First-principles data

crystal & symmetry & case & functional & mean atomic volume [Å³ per atom] \\
\hline
PtSeTe & P3m1, no. 156 & - & DFT-LDA & 21.2 \\
Sc₃InAl₂N₆ & Cm, no. 8 & +1.5% isotropic strain within the (001) plane & DFT (PBEsol) & 10.7 \\